SiO₂(101) (α-cristobalite, 4.9 F/nm²), etch step (*O)3SiF + ClF3(g) → (*O)2SiF2 + *OClF2 (ClF3 breaking the Si-O back bond), 1.63 nm² cell by HSE06-D3(BJ)//r2SCAN+rVV10 (remark: not checked against measurements) -> reaction energy from separated reactants to product at the most favorable site found -0.05 eV
bond scission in adsorbed CH₃F yielding CH₃* + F* on the Si/Ti-terminated (131) plane of the C54 polymorph of TiSi₂ (Miller indices for a < b < c) by RPBE//rev-vdW-DF2 (remark: not checked against measurements) -> ΔE_rxn (species adsorbed separately) -2.06 eV
CHC* → C2* + H* on the Al-terminated Ni₂Al₃(10-11) surface by r2SCAN+rVV10//rev-vdW-DF2 (remark: not checked against measurements) -> ΔE_rxn (species adsorbed separately) 0.42 eV
the reaction Ru(cyclo[CCHCHCHCH])(C2H5)(CO)2* → Ru(C2H5)(CO)2* + cyclo[CCHCHCHCH]* on Ru(10-11) by rev-vdW-DF2 (remark: this method puts whole depositions too far uphill; a ligand is bound by another atom than usual; an adsorbate's ring lies on the surface, and has nearly left its metal) -> ΔE_rxn (species adsorbed separately) 0.03 eV
MgAl₂O₄ glass, reaction Mg-O + HF → Mg-F + H-O of one molecule with one Mg-O bond, at one 2.2 Å bond picked as typical, with the attacked Mg bonded to 5 O, and the leaving O to 2 Al and 2 Mg at angles of 90°, 95° and 106° to the bond by r2SCAN on r2SCAN+rVV10 geometries (remark: the same calculation in r2SCAN+rVV10 missed its lab check on reaction energies; a learned potential made the glass; other bonds change too; the search is unsure in glasses with a metal; the molecule falls apart with no barrier) -> energy of reaction from the separated gas molecule and glass, negative when energetically favored -0.71 eV
splitting of surface-bound SiH₃N(CH₃)₂ into surface-bound SiH₂N(CH₃)₂ and one hydrogen adatom on the nickel/silicon-terminated (010) face of NiSi (b the shortest axis, c the longest) by r2SCAN+rVV10//rev-vdW-DF2 (remark: not checked against measurements) -> ΔE_rxn (species adsorbed separately) -0.83 eV
reaction [CH3][N]1[SiH]2[N]([CH3])[C]12[CH3]* → [CH3][N]1[Si]2[N]([CH3])[C]12[CH3]* + H* on Co(0001) by rev-vdW-DF2 (remark: not checked against measurements) -> ΔE_rxn (species adsorbed separately) -0.24 eV
the reaction CH2CH(CH2)NH2* → CH2CH(CH2)NH* + H* on Al-terminated NiAl(100) by r2SCAN+rVV10//rev-vdW-DF2 (remark: not checked against measurements) -> ΔE_rxn (species adsorbed separately) -0.89 eV
reaction Ti(N(CH3)2)2(NH3)(Cp)* → Ti(N(CH3)2)(NH3)(Cp)* + N(CH3)2* on N/Ti-terminated TiN(100) by rev-vdW-DF2 (remark: this method puts whole depositions too far uphill) -> ΔE_rxn (species adsorbed separately) -0.23 eV
the reaction Ta(CH3O)2(NH2)* → Ta(CH3O)2* + NH2* on N-terminated ε-TaN(10-11) by r2SCAN+rVV10//rev-vdW-DF2 (remark: this method puts whole depositions too far uphill) -> ΔE_rxn (species adsorbed separately) -0.47 eV
decomposition of adsorbed SiHI to adsorbed SiH and adsorbed I on silicon-terminated HfSi(210) (indexed with b < c < a) by RPBE//rev-vdW-DF2 (remark: not checked against measurements) -> ΔE_rxn (species adsorbed separately) -0.10 eV
the reaction SiCl3OH* → SiCl3* + OH* on Si-terminated tetragonal WSi2(112) precovered with 12.9 O per nm², 1.24 nm² cell by rev-vdW-DF2 (remark: not checked against measurements; the surface itself rearranges; it may split as it lands; the layer rearranges into a higher form than its reference, and a lower one may exist; may include a further rebuilding of the surface) -> ΔE_rxn (species adsorbed separately) -0.12 eV